Simulation summary

At the RS-DDH level, LiBiTi2O6 [Pmm2] shows a calculated VBM–CBM gap of 4.80 eV.
According to rVV10, Ge2Sb2S2Te3 [R3m, No. 160] has a min. optical phonon freq. at Γ (imag. as negative) of 27.09 1/cm.
According to HSE06, RhPtAl2 [P4/mmm, No. 123] has a calculated VBM–CBM gap of 0.00 eV.
According to HSE06, TiZr3O8 [I-42m] has a calculated VBM–CBM gap of 5.13 eV.
At the HSEsol level, Ti2CuPd5 [I4/mmm, No. 139] shows a calculated VBM–CBM gap of 0.00 eV.
At the HISS level, SrCaRh2Sn2 [Imma] shows a cell volume per atom of 24.4 Å³ per atom.
At the PBEsol level, CdHg3Se3Te [R3m] shows a formation energy per atom of -0.26 eV per atom.
According to PBEsol, HfSi3C4 [P-4m2, No. 115] (remark: doubtful: the cell is unstable against strain in DFT) has a C11 of 412.1 GPa, a C12 of 41.17 GPa, a C13 of 134.0 GPa, a C33 of 335.8 GPa and a C44 of -24.25 GPa.
According to N12, LuZr3Al8 [P3m1, No. 156] has a density of states N(E) averaged over approximately E_F ± 0.4 eV of 0.429 states/eV per atom.
At the MACE-MPA-0 (machine-learned potential) level, Pb4CGe3 [P-4m2, No. 115] (+1.5% biaxial strain in the (001) plane) shows a min. optical phonon freq. at Γ (imag. as negative) of 31.41 1/cm.
At the HSE06 level, V5Mo [P-3m1, No. 164] (+2.4% biaxial strain in the (0001) plane) (remark: without LO-TO splitting) shows a top zone-centre optical mode of 300 1/cm.
At the PET-MAD-S 1.6 (machine-learned potential) level, Ta3W2Ti [P3m1] shows a cell volume per atom of 17.0 Å³ per atom.